Calculations on high-pressure orthorhombic O2W (temperature: 300, grain: 50) with Boltzmann equation in r2SCAN+U yield a κ_l,avg (300 K, phonon BTE, r2SCAN+U) of 27.64 W m-1 K-1, a r2SCAN+U BTE phonon thermal conductivity κ_ph in the direction of poorest heat conduction at room temperature of 20.62 W m-1 K-1, a κ_L,max/κ_L,min at room temperature from the r²SCAN+U phonon BTE of 1.60, an average phonon linewidth-to-frequency ratio at room temperature from the Boltzmann transport equation with r2SCAN+U of 0.50 %, a proportion of κ_lat due to intermode phonon tunnelling at room temperature (Boltzmann transport, r²SCAN+U) of 0.87 % and an average lattice thermal conductivity at room temperature for a grain size of 50 nm (r2SCAN+U) of 7.9 W m-1 K-1.
With r2SCAN+rVV10 with independent particles and HSE06's gap, at 589 nm, we obtain for Cl8S3SeSn2Zn4 (P2/c) a Δn at 589 nm (for hν < direct E_g) of 0.021 and a real part of the refractive index at 589 nm (provided the direct gap exceeds the photon energy) of 2.10.
Calculations on LiCu2Sn (P63/mmc) with r2SCAN yield a V/N of 15 Å3/atom.
Calculations on CuBe3BS5 (C2221) with r2SCAN yield a net magnetic moment μ of 0.0 μB per atom.
With r2SCAN+rVV10, we obtain for InPt2Te3 (P-3m1) a bulk modulus B of 56 GPa.
Calculations on Co5Hf4NaSb4Te2Ti (P3m1) with r2SCAN yield a net magnetic moment μ of 0.0 μB per atom.
With Boltzmann equation in PET-MAD, on a structure that the potential relaxed and DFT didn't, we obtain for Zn2SnAs2I2 (P-4m2) (temperature: 300) a wave-like tunneling fraction of κ_L at room temperature from the Boltzmann transport equation with a machine learning potential of 1.42 %, a four-phonon scattering rate normalized to the total rate for heat-carrying phonons at room temperature (BTE with MLP force constants) of 17.8 %, a Λ_50 at room temperature (phonon BTE, MLIP) of 46.3 nm, a lattice contribution to the a-axis thermal conductivity at room temperature (MLFF + BTE) of 7.09 W m-1 K-1, a lattice thermal conductivity along the b axis at room temperature from the Boltzmann transport equation with a machine-learning potential of 7.09 W m-1 K-1 and a c-axis phonon thermal conductivity κ_ph at room temperature (Boltzmann transport equation, MLFF) of 0.41 W m-1 K-1.
With r2SCAN, we obtain for B4K6Nb3O24Ta3 (P-62m) a G of 55 GPa and a Young's modulus of 146 GPa.
With r2SCAN, we obtain for B2CrO6Sc (R-3) a V/N of 9 Å3/atom.
Calculations on F3N (P-1) with BSE on r2SCAN yield a linear dichroism at the F 1s absorption edge of 14.40 Mb and an E_CBM − E_peak for the first F K-edge XANES peak (BSE) of 8.3 eV.
Calculations on BeMoSi (Fdd2) with PBEsol yield a net magnetic moment μ of 0.0 μB per atom.
Calculations on Bi6CdTe4 (P-3m1) with r2SCAN+rVV10 yield a formation energy of -0.2 eV/atom.
In experiments on Al2BeO4 (Pnma), the density is 3.69 g/cm³ (theoretical density). With r2SCAN, we obtain for olivine-type Al2BeO4 a ρ_calc of 3.71 g/cm^3, a decomposition energy ΔE_d (compound minus competing phases) of -16 meV atom⁻¹ and a cohesive energy E_c of 6.42 eV/atom.
With r2SCAN, we obtain for CuPd3Zn5 (P-31m) an ω_p,mid/ω_p,max (principal values) of 1, a solar absorptance of a flat surface of 19 %, a light transmittance τ_v of a layer of thickness 10 nm under daylight illumination of 60 %, a negative of the ratio of the real to the imaginary part of the permittivity at 633 nm of 4.95, a reflectance at 633 nm of 90 % and a difference in reflectivity between polarization directions at a wavelength of 633 nm of 1 points.
Calculations on TiNb4Al (P4/mmm) with LDA yield a formation energy of -0.1 eV/atom.
With r2SCAN, we obtain for Suzuki-type CdCl8Na6 a formation energy of -2.0 eV/atom.